DFT results

Crystal & Symmetry & Case & Method & Remark & Result \\
\hline
BAl2N2As & P3m1 & - & DFT (PBEsol) & - & C13 69.28 GPa; C33 339.0 GPa; C44 80.50 GPa; polycrystalline Poisson's ratio ν (Hill average) 0.234; longitudinal wave velocity of the polycrystalline aggregate 8.864 km s⁻¹; v_t (polycrystal) 5.222 km s⁻¹ \\
Ag8Ge & I4/mmm & - & PET-OMAD-S (machine-learned potential) & - & modulus of rigidity (Hill average) 30.82 GPa; VRH-averaged elastic modulus E 84.30 GPa; C11 157.2 GPa; C12 67.85 GPa; C13 93.66 GPa; C33 130.3 GPa \\
CoIn2TiO6 & R3 & - & DFT (PBEsol) & - & maximum local spin moment 2.515 μB \\
Mo5Ge3 & I4/mcm & -0.75% uniaxial strain along [001] & DFT (PBEsol) & - & D(E) averaged from about 0.4 eV below to about 0.4 eV above E_F 0.663 states/eV per atom; E_strain 0.794 meV atom⁻¹; uniaxial stress σ (positive in tension) -2.360 GPa \\
Nb3Mn5Co3Ga & P3m1 & - & r2SCAN meta-GGA & - & D(E) averaged from about 0.4 eV below to about 0.4 eV above E_F 1.134 states/eV per atom; modulus of rigidity (Hill average) 89.96 GPa; VRH-averaged elastic modulus E 241.2 GPa; C11 388.2 GPa; C12 185.3 GPa; C13 185.8 GPa \\
BaHg2Bi4 & Cmmm & - & r2SCAN+D3(BJ) & - & density 10.27 g/cc; nearest-neighbor distance averaged over all atoms 3.062 Å; lattice parameter a 4.705 Å; lattice constant b 19.64 Å; unit-cell parameter c 4.808 Å; mean distance between the mercury site and the 5 closest atoms 3.009 Å \\
RuCo5Cu2 & P-6m2 & - & r2SCAN meta-GGA & - & D(E) averaged from about 0.2 eV below to about 0.2 eV above E_F 0.841 states/eV per atom; DOS spin polarization near E_F -51.78 %; maximum local spin moment 1.849 μB \\
Zn3CdGe4As6Sb2 & P1 & - & HSE06 hybrid DFT & - & calculated bandgap 0.65 eV \\
Ba5Mg & C2/m & - & DFT (PBEsol) & - & D(E) averaged from about 0.2 eV below to about 0.2 eV above E_F 1.506 states/eV per atom; modulus of rigidity (Hill average) 6.81 GPa; VRH-averaged elastic modulus E 16.54 GPa; polycrystalline Poisson's ratio ν (Hill average) 0.214; longitudinal wave velocity of the polycrystalline aggregate 2.213 km s⁻¹; v_t (polycrystal) 1.335 km s⁻¹ \\
C6H4F8N2O6 & P-1 & -1.5% uniaxial strain along [100], other dimensions held & rVV10 & - & calculated bandgap 4.20 eV \\
TiWRu3Al3 & Pmm2 & - & r2SCAN meta-GGA & - & density 8.837 g/cc; nearest-neighbor distance averaged over all atoms 2.623 Å; lattice parameter a 2.907 Å; lattice constant b 4.294 Å; unit-cell parameter c 9.272 Å \\
BeAg2SiS4 & C2 & I-4 order & HSE06 hybrid DFT & - & calculated bandgap 3.43 eV \\
Sn2Zr2S7Se & P3m1 & - & PET-OMat-S+D3(BJ) (machine-learned potential) & without LO-TO splitting & highest Γ-point phonon frequency 357 cm-1 \\
Hf4IrRh3As4 & P-43m & - & vdW-DF-cx & doubtful: it includes the strain energy of another functional's geometry & E_f -0.89 eV atom⁻¹ \\
In2AsPS6 & Imm2 & - & HSE06 hybrid DFT & - & atomic volume 26.8 Å³/atom \\
SrGaTaSe5 & C2/c & - & MACE-MPA-0 (machine-learned potential) & - & lowest q = 0 optical phonon frequency ν_opt (minus sign if imaginary) -34.88 cm-1 \\
Na2NiSnO4 & P2/m & spins parallel & HSE06 hybrid DFT & - & maximum local spin moment 1.705 μB \\
Ag2PdAl3 & P3m1 & - & EAM (force field) & doubtful: it relaxed to a cell whose proportions differ from the given one's by over 8% & bulk modulus K 112 GPa \\
WP4 & C2/c & - & r2SCAN meta-GGA & - & lattice parameter a 5.326 Å; lattice constant b 11.14 Å; unit-cell parameter c 5.877 Å; density 6.278 g/cc; nearest-neighbor distance averaged over all atoms 2.243 Å; conventional unit cell angle β 111.0 deg \\
Y2Cu2In & P4/mbm & +0.8% uniaxial strain along [110] & r2SCAN meta-GGA & - & lattice parameter a 7.488 Å; unit-cell parameter c 3.775 Å; density 6.586 g/cc; nearest-neighbor distance averaged over all atoms 2.764 Å; minimum first-shell distance around Y 2.892 Å; longest center-to-vertex distance in the Y coordination polyhedron 2.921 Å \\
CrHfF6 & I4/mmm & at 6 GPa & CAM-B3LYP & doubtful & calculated bandgap 6.42 eV \\
Sc2TiO & P6_3/mmc & - & DFT-LDA & - & E_f -1.74 eV atom⁻¹ \\
Sr2TaNbN2O4 & P4cc & - & HSE06 hybrid DFT & - & atomic volume 13.3 Å³/atom \\
C10Br8N2 & P21/c & at 3 GPa & r2SCAN+D3(BJ)-ATM & - & electron band mass 1.68 m_e \\